DFT results

crystal	symmetry	case	functional	remark	result
Rh(100) slab, initially bare, with Cl surface coverage of 7.0 atoms per square nanometre	-	reaction HCl(g) → Cl(surface) + 1/2 H2(g), A = 1.15 nm² per surface cell	rev-vdW-DF2//r2SCAN+rVV10	r2SCAN+rVV10 missed its lab check; r2SCAN+rVV10's magnetism here may be an artefact	average ΔE of reaction over the coverage range from zero to the present coverage -1.26 eV
non-bridging O bonded to one Al near the a-Al₂O₃/1L MoS₂ interface	-	0.9 Å into the amorphous Al2O3 from interface 2, total charge 0, reaction: O-H → bare O + H on a nearby anion	HSE06+D3(BJ)	one path at one site in one model; the atom ends bonded to another, not bare; not checked against measurements	reaction energy, ΔE 3.39 eV
monoclinic HfO2	P21/c	W on Hf's site next to Y on Hf's site, in its lowest form at each charge	DFT-HSE06	not checked against measurements	(+1/0) charge transition level above the VBM 3.05 eV; d(ET − EV)/dp, +1/0 level 4 meV/GPa; ∂(E_CBM − ε(+1/0))/∂P -4 meV/GPa
sphalerite (zinc sulphide)	-	Ta_Zn center	DFT-r2SCAN	-	d_min(Ta–S), q = +1 2.39 angstrom; displacement of Ta from the lattice site in charge state +1 0.03 angstrom; d_min(Ta–S), q = 0 2.38 angstrom; displacement of Ta from the lattice site in charge state 0 0.32 angstrom
SnF₄ surface with (001) orientation	-	reaction Sn(NMe2)2* + F* + Ga(NMe2)3(g) → Sn(NMe2)3* + GaF(NMe2)2(g) at a top Sn atom (originally bonded to 6 F), A = 1.65 nm² per surface cell	r2SCAN+rVV10	not checked against measurements; a state may be metastable	ΔE_uptake of the ligand 0.26 eV
WSi₂(112) surface reaction SiH₃Cl* → SiH₃* + Cl* (tetragonal structure, Si-terminated slab, 8.0 at./nm² of preadsorbed Cl)	-	lateral cell area: 1.24 nm²	rev-vdW-DF2	the layer has a lower arrangement that the search missed; the surface itself rearranges; may include a further rebuilding of the surface	length of the breaking Si-Cl bond in the transition state 2.63 angstrom; TS imaginary mode frequency with a frozen slab (absolute value) 178 cm^-1; net adsorbate charge at the transition state from Bader analysis -0.25 e; E_ZPE(TS) − E_ZPE(IS) -0.01 eV
the reaction C2H2* → 2 CH* on Si-terminated Mo3Si(110) precovered with 17.7 Si per nm²	-	1.35 nm² cell	r2SCAN+rVV10//rev-vdW-DF2	not checked against measurements; the surface itself rearranges; an adsorbed state may be short-lived; the search may have missed a lower arrangement of the layer	reaction energy with each species adsorbed separately -0.43 eV
the aqueous cleavage of the Sc-O bond of ScF2(H2O)-OSc(OH)2(H2O) (a cluster model of Sc2O3) by HF2⁻	-	3 further explicit waters, etchant at 1 mol/L, a path on which the metal first binds the new group	ωB97M-V/C-PCM//B3LYP-D4	this method missed its lab check; the metal has fewer neighbors than in many solids, so may react far more easily than its film; the metal may hold too few waters; ωB97M-V's barriers on metals are below measured ones; forms with a further bridge, which can be much lower, were left out	maximum Gibbs energy rise from the reactants or any minimum to a later transition state at 25 °C 46.1 kJ/mol; log10 of the per-bond transition state theory rate in s⁻¹ at 25 °C in 1 M etchant 4.7
zinc-blende SiGe	F4̄3m	Fe_Si center, an ordered alloy, charge -2, spin 2, about Td symmetry, nucleus: Si with 4 Ge at 2.39 to 2.41 Å, 7.87 Å from the atom with the most spin, mean of 12 alike	r2SCAN on HSE06 geometries	the isotropic part lacks core polarization	isotropic hyperfine constant a(²⁹Si) -1.47 MHz; anisotropic HF interaction constant b for ²⁹Si (defined by A∥ = a + 2b) -0.31 MHz
AlN(101̄0) with each surface Al terminated by one F and each surface N by one H	-	etch step *Al + *NH + HF(g) + H2O(g) → *Al-F + *NH-H + H2O(g) (HF splitting its H-F bond over Al and NH, with H2O as the proton's relay), 0.93 nm² slab model	r2SCAN+rVV10	the product has a lower form	highest occupied orbital energy ε_HOMO of the slab relative to E_vac (post-step, any volatile product removed) -8.78 eV; lowest unoccupied eigenvalue of the reacted slab, referenced to the vacuum level, with no gas-phase products present -3.52 eV; post-reaction outward dipole of the simulation cell minus that of the pre-reaction surface (any gas-phase product excluded) -0.12 e Å
amorphous In-Ga-Zn-O (In:Ga:Zn = 1:3:2)	-	O atom (neighbours Ga at 1.93 Å (which has 5 O), Ga at 1.99 Å (5 O), Ga at 2.03 Å (4 O), In at 2.28 Å (5 O); 2.35 Å from the defect) at an O vacancy (charge 0; the missing O was bonded to 1 In and 2 Ga; nearest metals Ga at 1.6 Å, Ga at 1.8 Å, In at 2.5 Å, Ga at 3.0 Å and Zn at 3.2 Å), 1 eV line broadening, absolute energy scale set by the measured peak of ZnO	r2SCAN with a full core hole	such values missed their lab check; a learned potential made the glass	oxygen K-edge photoabsorption onset (defined by σ reaching 0.25 Mb) 532.19 eV; O K-edge absorption centroid position in the 528–548 eV window 539.11 eV; O K-edge XAS peak position (1st of 2 peaks) 534.3 eV; energy of the 2nd of 2 peaks in the O K-edge XANES 543.3 eV
oxygen vacancy (V_O) close to the interface of arsenic-terminated GaAs(001) with Al₂O₃	-	2.2 Å into the amorphous Al2O3 from interface 1, the upper As-terminated (001) face of GaAs against Al2O3, at a site bonded to 4 Al, Fermi level at the VBM of GaAs, against O2 molecules	DFT-r2SCAN	one site in one model; a nearby site is lower; a lower state of another sort isn't counted; includes a wider rearrangement of the stack; not converged with the cell's size; a lower structure may be missing; not checked against measurements	formation energy of the +2 charge state 6.16 eV
the gas-phase ion-pair formation e⁻ + ScCl2(OtBu) → ScCl2⁻ + OtBu⁺ (rearranged) + e⁻	-	-	r2SCAN-D4//ωB97X-D3(BJ)	not checked against measurements	thermochemical reaction threshold ΔE(0 K) 9.61 eV
MgZnSe2	P-4m2	interstitial Ta, an ordered alloy	DFT-HSE06	a lower state may be missing; this method missed its lab check	highest stable charge state 3 e; lowest stable charge state 0.00 e
pre-reactive complex for gas-phase ligand exchange between Al(C₂H₅)(CH₃)₂ and Zn(C₂H₅)₂ to form Al(C₂H₅)₂(CH₃) and Zn(C₂H₅)(CH₃)	-	multiplicity: singlet	r2SCAN-D4//ωB97X-D3(BJ)	not checked against measurements	enthalpy change from the free reactants at 298 K -48.8 kJ/mol
4H-silicon carbide	P6₃mc	Fᵢ–Cl_C pair, 4H polytype, charge -1, spin 1/2, on the hexagonal site of C, about C1 symmetry, nucleus: Si with 3 C at 1.83 to 1.84 Å, 1 Cl at 2.53 Å and 2 Si at 2.64 Å, with the most spin	DD-PBE0 on HSE06 geometries	-	atomic spin population (Voronoi partitioning) 0.296 electrons
cubic indium(III) oxide	-	V_O–N_O pair, total magnetic moment 1 μB for q = +2 and 0 μB for q = +1, metastable configuration at q = +2	HISS	one charge is never the lowest (negative U)	configuration coordinate displacement ΔQ for the +2/+1 transition 3.84 amu^½ Å; peak atomic displacement for the +2/+1 charge-state pair 0.36 angstrom
amorphous InGaZnO₄ with a low mass density of 4.75 g cm⁻³	-	Ga atom (bonded to 4 O; 3.07 Å from the defect) at an O vacancy (charge 0; the missing O was bonded to 2 In and 1 Ga; nearest metals Ga at 1.4 Å, In at 2.0 Å, In at 2.0 Å, Ga at 3.1 Å and Zn at 3.1 Å)	LAK on r2SCAN geometries	such values missed their lab check; a learned potential made the glass; the sign means little, as η is near 1	⁷¹Ga quadrupole coupling C_Q (eQV_zz/h) 16.5 MHz
clean (101̄0) face of InN	-	neutral Ge atom on In's site, lateral cell area of 1.61 nm²	rev-vdW-DF2//r2SCAN+rVV10	r2SCAN+rVV10 missed its lab check	E_seg (layer 6 → top layer), negative if favorable -0.03 eV; ΔE_seg(L6→L2), negative for favourable segregation -0.66 eV; segregation energy from the 6th to the 3rd atomic layer, negative if favorable 0.04 eV; fourth-layer segregation energy, referenced to the sixth layer, negative if favourable -0.13 eV
bare wurtzite ZnO(10-10)	-	band of the Zn-O stretch of O bonded to Hf and three Zn (mixed with the motion of the slab's own bonds; one mode per cell) at the reacting site after the step HfCl4 → HfCl3* + Cl*, 1.3 nm² cell	DFT-PBEsol	the product may have lower forms	average length of the bonds undergoing the stretching vibration 2.085 angstrom
(CH₃)₃CNH₂ on the Ru(0001) surface at a cod precoverage of 1.3 molecules nm⁻²	-	1.59 nm² cell, cod: 1,5-cyclooctadiene	r2SCAN+rVV10//rev-vdW-DF2	the same calculation in rev-vdW-DF2 missed its lab check on clean surfaces	E_ads (negative if bound) -1.40 eV
Sb-substituted ZnSe (F-43m, Se-site dopant fraction 6.25%, dopant concentration 1.4×10²¹ cm⁻³)	-	periodic charge-neutral doping, pristine r2SCAN lattice constants, SOC not included	HSE06 on r2SCAN geometries	not checked against measurements; unreliable, as the coarse k-mesh may polarize the carriers falsely; its carriers are neither clearly free nor bound	conduction-band-edge spin splitting ΔEc (minority − majority) 0.010 eV
one Pd adatom at the A step of Au(111), the step with a square microfacet	-	-	transition-state theory on r2SCAN+rVV10	this method missed its lab check on barriers	terrace diffusion hop rate per path at 25 °C 4.4e+09 s⁻¹; terrace diffusion hop rate per path at 100 °C 1.4e+10 s⁻¹; terrace diffusion hop rate per path at 250 °C 5.3e+10 s⁻¹
molybdenum mononitride (MoN)	Pnma	Au_Mo center, Δμi ≤ 0 and vacancy E_f ≥ 0 as the only bounds on the rich limits, no limits from other compounds	PBEsol on r2SCAN geometries	not checked against measurements; the perfect host can distort, which makes this less sure	dissolution energy of Au from bulk Au (Mo-rich) 4.88 eV; dissolution energy of Au from bulk Au (N-rich) 3.81 eV